Within r2SCAN+rVV10, MgCp2 adsorbed on Ru(0001), with a full layer of H in fcc hollows (0.99 intact molecules per nm²) is found to have a sum of the net atomic Bader charges over the adsorbate of 0.06 e and a change in work function on adsorption (ΔΦ) of -0.42 eV. Within r2SCAN with semicore states, a Zn atom (bonded to 4 O at 1.92 to 2.12 Å) (the higher in coupling of 2 such) in amorphous In-Zn-O with In:Zn = 1:5 (pristine structure from quench run 1) (remark: such values missed their lab check; a learned potential made the glass) is found to have a ⁶⁷Zn C_Q of 23.7 MHz. Within HSE06 on r2SCAN geometries, an O atom (bonded to 3 Ga at 1.83 to 1.97 Å) in amorphous Ga-Zn-O with Ga:Zn = 5:1 (pristine structure from quench run 1) (remark: such values missed their lab check; a learned potential made the glass) is found to have a ¹⁷O quadrupole coupling C_Q (eQV_zz/h) of 3.55 MHz. an O vacancy filled by one H in amorphous In-Ga-Zn oxide, In:Ga:Zn atomic ratio 1:4:1 (Fermi level at the CB minimum, reservoirs ½O2 and ½H2) was studied in HISS (remark: a learned potential made the glass; not checked against measurements; some of its traps are shallow in r2SCAN, and may ionise in a larger cell), where its site-to-site standard deviation of the formation energy in charge state -1 equals 0.47 eV. Within LC-ωPBE-D3(BJ)/SMD//B3LYP-D4, Si–O bond cleavage by aqueous F⁻ in the low-k organosilicate cluster model Si(CH3)(OH)2-OH (with 3 extra explicit water molecules and 1 M etchant, via an associative route) (remark: this method missed its lab check) is found to have an activation free energy at 25 °C (largest rise from the reactants or any earlier minimum) of 94.0 kJ/mol and a log10 of the Eyring rate constant per bond (s⁻¹) at 25 °C and 1 M etchant of -3.7. An I atom (in H2ISi; bonded to Si) of reacted SiH2I2 (split into H2ISi (on O) and I (on Zn)) on bare amorphous InGaZnO4 (coverage 0.86 per nm²) was studied in PBEsol ΔSCF on r2SCAN+rVV10 geometries (remark: its lab check passed, but had no case like this; one small patch, and a learned potential made the glass; other products may be lower), where its I 3d5/2 BE (vs. E_vac of the adsorbate-free surface, one-point calibration to experiment) equals 625.88 eV. the bcc Mo(110) / 4 atomic planes of fcc Rh(111) / bcc Mo(110) junction (lowest layer named first, shared in-plane supercell holding 5:6:5 surface cells, peak strain 2.8%, angle between close-packed rows across the lower interface 19°, across the upper 19°) was studied in PBEsol + Landauer transport (remark: the same calculation in r2SCAN missed its lab check on sharp joins of pure metals; an idealized interface), where its ASR (area-specific resistance) equals 1.64 fΩ m², its R̄ equals 65.6 % and its Landauer conductance per unit cross-sectional area equals 0.3999 ×10¹⁵ S/m². the dissociation of HfCl2I into HfClI and Cl in the gas phase was studied in PBE0-D3(BJ)//ωB97X-D3(BJ) (remark: not checked against measurements), where its bond strength (BDE, 0 K) equals 5.24 eV.